Simulation summary

defect chalcopyrite cadmium gallium selenide, (103) facet
functional: r2SCAN+rVV10
specific surface energy: 0.64 J m-2

Ba2ZnS3 (Pnma)
functional: r2SCAN
energy relative to the most stable decomposition products: -13 meV per atom

ZrVW (Imma)
functional: r2SCAN
atomic volume: 17.5 Å³ per atom

Sc2Sn2O7 (C2/m)
functional: HSE06
computed bandgap: 4.63 eV

MnOs (Pmma), (101) facet
functional: r2SCAN
work function: 4.22 eV

SrZnGe (P-6m2)
functional: r2SCAN
root-mean-square Fermi speed ⟨v_F²⟩^(1/2): 4.44 10⁵ m/s
plasma frequency along the a axis: 3.05 eV
ħω_p,b: 3.05 eV
c-axis plasma frequency: 1.85 eV

Hf5BN4 (R-3m)
functional: r2SCAN
calculated density: 13.20 g/cm^3
energy relative to the most stable decomposition products: 68 meV per atom
atomization energy per atom: 7.36 eV per atom
DOS(E_F): 0.27 per eV per atom

Cd2ZrO4 (P4_322)
functional: an optimally tuned hybrid (PBE-based)
optimally tuned α_SR: 22.9 %
Wannier spread Ω of the orbital used for tuning: 1.74 Å²

K2LiInF6 (Fm-3m)
functional: r2SCAN
elastic shear modulus: 26 GPa
Young's modulus E: 67 GPa

hcp magnesium metal, spin-orbit: if heavy
functional: isotropic Eliashberg theory in r2SCAN
T_c (isotropic Migdal–Eliashberg): 0.0 K

Fe8Ga (I4/mmm)
functional: r2SCAN
atomic volume: 11.9 Å³ per atom

Ca2P2Se6 (R-3)
functional: HSE06
computed bandgap: 3.25 eV